[BEEF-vdW] Sr2Pt3AuGa4 [C222], Al substituting for Ga (site 2 of 3), 1 in 12: DOS within ~0.4 eV of E_F = 0.497 states/eV per atom
[HSE06] titanite-type CaGe2O5 [C2/c], carbon-for-germanium substitution (6-fold site), 1 in every 8 substituted (remark: doubtful: it includes the strain energy of another functional's geometry): substitutional energy = 4.46 eV
[MS0] cubic MgNi4Sc [F-43m], zinc-for-nickel substitution, 1 in every 16 substituted: DOS within ~0.4 eV of E_F = 0.701 states/eV per atom
[optB88-vdW] orthorhombic Al4Cu2NiRu [Amm2], zinc-for-aluminum substitution (site 1 of 2), 1 in every 16 substituted (remark: doubtful: it includes the strain energy of another functional's geometry): substitutional energy = 0.61 eV
[HSEsol] fcc Au: DOS within ~0.4 eV of E_F = 0.232 states/eV per atom
[LDA (VWN)] Pt2CuZn [I4/mmm], (100) surface, 9.9 Å film: computed E_gap = 0.00 eV
[r²SCAN] Rh2Pt9Au [P4/mmm], Zn substituting for Rh, 1 in 4: lattice constant a = 3.927 Å, cell length c = 11.85 Å, average distance from the dopant site to its 12 nearest neighbors = 2.759 Å, per-atom volume change ΔV/V_0 = -0.163 %
[PBEsol] cubic AuCaLaZn [F-43m], silver-for-gold substitution, 1 in every 8 substituted: substitutional energy = 0.97 eV
[HISS+SOC] monoclinic Nb2S4Se2W [Cm], two-dimensional (2D) nanosheet, 1L: DOS within ~0.2 eV of E_F = 0.458 states/eV per atom
[PBEsol] CrO5P, silicon-for-phosphorus substitution in a sheet, 1 in every 4 substituted: total spin magnetic moment of the cell = 3 μB, maximum local spin moment = 0.604 μB
[LDA] tetragonal Os2PuSi2 [I4/mmm], (100) surface, 4.1 Å thin film: computed E_gap = 0.00 eV
[HSE06] orthorhombic Co3Fe2Mn [Cmmm], (010) surface, 8.0 Å thin film (remark: doubtful: it includes the strain energy of another functional's geometry): surface formation energy = 1.99 J/m2